Calculations on TiO2 (space group I-42d) with r²SCAN+rVV10 yield a CBM effective mass of 1.24 m_e. Experiment gives TiO2 (anatase, I41/amd) an electron mass of 1 m_e (approximate).
Calculations on PbNa2F6 (space group P-31m) with r²SCAN+rVV10 yield a CBM effective mass of 0.89 m_e.
Calculations on InScF6 (space group P312) with r²SCAN+rVV10 yield a CBM effective mass of 0.80 m_e.
With r²SCAN, we obtain for Sn2TlF5 (space group P21/m) a CBM effective mass of 1.37 m_e.
With r²SCAN+rVV10, we obtain for BiSrO2Cl (space group Cmcm) a CBM effective mass of 0.70 m_e.
With r²SCAN+D4, we obtain for rhombohedral perovskite AlBiO3 a CBM effective mass of 0.39 m_e.
With r²SCAN+rVV10, we obtain for InYF6 (space group P21/m) a CBM effective mass of 0.60 m_e.
Calculations on HgCs2F4 (space group I4/mmm) with r²SCAN yield a CBM effective mass of 0.65 m_e.
With r²SCAN+D4, we obtain for CdCl2 (space group R-3m) a CBM effective mass of 0.40 m_e.
Calculations on PbAsO3Br (space group R-3) with r²SCAN yield a CBM effective mass of 0.51 m_e.
Calculations on PbAsO3Cl (space group R-3) with r²SCAN yield a CBM effective mass of 0.52 m_e.
With r²SCAN+rVV10, we obtain for Rb2SiCl6 (space group Fm-3m) a CBM effective mass of 0.57 m_e.